Within MACE-MPA-0 (machine-learned potential), Rb substituting for K (6-fold site) in K3ReH6 (space group Fm-3m) (1 in 12) is found to have a substitution energy of 0.26 eV.
Br substituting for Te (4-fold site) in Sc3Te4 (space group #55) (1 in 16) was studied in DFT-PBEsol, where its substitution energy equals -0.45 eV.
Within DFT-HSE06, Ag substituting for In in A15 Nb3In (1 in 8) is found to have a substitution energy of 1.09 eV.
Within DFT-PBEsol, Hf substituting for Ti in Ti2InN MAX phase (1 in 16) is found to have a substitution energy of 0.34 eV.
Within vdW-DF-cx, Sr substituting for Ba in BaPtAuAs2 (space group #67) (1 in 6) (remark: doubtful: it includes the strain energy of another functional's geometry) is found to have a substitution energy of 0.28 eV.
Within r2SCAN+D3(BJ), Nb substituting for Ti in Hf4TiS10 (space group #164) (1 in 4) (remark: doubtful) is found to have a substitution energy of 1.04 eV.
B substituting for Ga in In3GaAl2N6 (space group #146) (1 in 4) was studied in MACE-MPA-0+D3(BJ) (machine-learned potential), where its substitution energy equals 1.62 eV.
Within DFT-HSE06, Se substituting for As in BaAg4As2 (space group #136) (1 in 8) is found to have a substitution energy of -0.81 eV.
Within DFT-HSE06, Ba substituting for Ca in CaLaPd5P2 (space group #123) (1 in 4) is found to have a substitution energy of 1.21 eV.
Sb substituting for Ti in a sheet of HfZrTi2S8 (1 in 6) was studied in DFT-PBEsol (remark: doubtful), where its substitution energy equals 3.64 eV.
Within DFT-PBEsol, Rh substituting for Sr (17-fold site) in beta-Sr2SiO4 (space group P21/c) (1 in 8) is found to have a substitution energy of 8.49 eV.
Substitutional Si (site 1 of 2) in carbon (space group #166) (1 in 64) was studied in DFT-HSE06 (remark: doubtful: it includes the strain energy of another functional's geometry), where its substitution energy equals 4.31 eV.
Al substituting for Sn in PdAu6Sn (space group #187) (1 in 6) was studied in PET-MAD-S 1.6 (machine-learned potential), where its substitution energy equals -0.80 eV.
Within DFT (LDA), As substituting for Si (next to 2 Ge and 2 Sn) in Sn3Ge3Si2 (space group Pmm2) (1 in 8) (remark: doubtful: it includes the strain energy of another functional's geometry) is found to have a substitution energy of 0.09 eV.
Within optPBE-vdW, Pt substituting for Pd in Y3PdAg2 (space group #164) (1 in 6) (remark: doubtful: it includes the strain energy of another functional's geometry) is found to have a substitution energy of -0.87 eV.
Au substituting for Cu in Sc3Cu3SiGe2 (space group #157) (1 in 9) was studied in r2SCAN+SOC (remark: doubtful: it includes the strain energy of another functional's geometry), where its substitution energy equals -0.30 eV.
Within DFT-r2SCAN, Sn substituting for P (next to 3 Al and 1 Ga) in Ga2AlPSb2 (space group #1) (1 in 6) is found to have a substitution energy of 1.62 eV.
Al substituting for Ge (site 1 of 2) in dinickel germanide (space group #189) (1 in 9) was studied in SCAN+rVV10 (remark: doubtful: it includes the strain energy of another functional's geometry), where its substitution energy equals -0.22 eV.
As substituting for Sb (5-fold site) in LaCu2Sb2 (space group #67) (1 in 12) was studied in PET-OMAD-S (machine-learned potential), where its substitution energy equals -0.39 eV.
Within DFT-r2SCAN, Ta substituting for Ca (4-fold site) in Ca5Pd2 (space group P-1) (1 in 20) is found to have a substitution energy of 2.33 eV.
Within r2SCAN+rVV10, Rh substituting for Cr in L12 CrPt3 (space group #221) (1 in 8) (remark: doubtful) is found to have a substitution energy of 1.49 eV.
In substituting for Ga in Mg2Rh5GaB2 (space group #127) (1 in 4) was studied in DFT-HSE06, where its substitution energy equals 1.16 eV.
Ge substituting for Si in Al2SiSe (space group #122) (1 in 8) was studied in DFT-r2SCAN, where its substitution energy equals -0.27 eV.
Fe substituting for Mo in MoNi5 (space group F-43m) (1 in 4) was studied in DFT-r2SCAN (remark: doubtful), where its substitution energy equals 0.48 eV.